DFT results

Within DFT-HSE06, a (001) slab of Cu10Hg3Zn2Sn5S20 in C2 (half a layer of Hg termination above S, Cu, S, Sn, S, Cu, S, Hg, S, Cu, S, Sn and S, from the bulk band edges) is found to have an E_vac − E_VBM of 5.52 eV.

The O–C complex (O_{i}–C_{Si}) in 4H-silicon carbide in P6_3mc was studied in DFT-r2SCAN (remark: C_Si–O_i can rearrange into a lower defect), where its E_b for C_{Si}^{0} + O_{i}^{0} → (C_{Si}–O_{i})^{0} (energy released on pairing) equals 1.02 eV.

Within r2SCAN with HSE06 band edges, a S dopant on an O site (SO) in cerussite (lead carbonate) in Pnma (Wyckoff 4c, x = 0.1, y = 0.25, z = 0.59, in the chemical potential limit that most favors the defect) (remark: further charges may be stable) is found to have an energy of formation for net charge +1 with the electron chemical potential at the VBM of -0.38 eV and an energy of formation for net charge 0 with the electron chemical potential at the VBM of 0.82 eV.

Within DFT-HSE06, C on As's site next to C on As's site in zinc-blende GaAs in F-43m is found to have an E_b for C_{As}^{-1} + C_{As}^{-1} → (C_{As}–C_{As})^{-2} (energy released on pairing) of -0.49 eV.

Within DFT-HSE06, N on the Al site (NAl) in Al5C3N in P6_3/mmc (4f position, fractional coordinates 1/3, 2/3, 0.05) (remark: further charges may be stable) is found to have a (-4/0) CTL above the VBM of 1.58 eV and a (-4/0) CTL below the CBM of 0.73 eV.

A (10-10) slab of SrMgCoF6 in P-31c (Co (out of MgCo) termination above half a layer of F, half a layer of F, Mg (out of MgCo) and Sr2F4, from the bulk band edges) was studied in DFT-HSE06, where its E_vac − E_CBM equals 1.38 eV.

A (101) slab of ZnBeTe2 in I-42d (half a layer of Zn termination above Te, from the bulk band edges) was studied in DFT-HSE06, where its E_vac − E_VBM equals 5.61 eV.

Within DFT-r2SCAN, a dilute Te solute in V5Si3 in P63/mcm (remark: it replaces Si; with a chemical potential of -0.92 eV for the replaced atom) is found to have a heat of solution with respect to the pure elemental solute of 1.40 eV.

A (011) slab of LaNiO2(O2) in P-1 (O termination above O, from the bulk band edges) was studied in DFT-HSE06, where its E_vac − E_VBM equals 7.61 eV.

Within r2SCAN with HSE06 band edges, a Ba dopant on a K site (BaK) in KLi4NbO5 in P-1 is found to have a luminescence band width at 300 K for capture of a hole by the defect with charge 0 of 0.58 eV.

Within DFT-HSE06, the W–Hf complex (WIn–HfIn) in IGZO in P2/m (compositionally ordered alloy) is found to have a defect magnetic moment μ in the q = +3 state of 1 μB and a defect magnetic moment μ in the q = +2 state of 2 μB.

Within DFT-r2SCAN, a (101) slab of NbRh in Pmma (Rh termination above Nb) is found to have a surface energy γ of 2.51 J/m².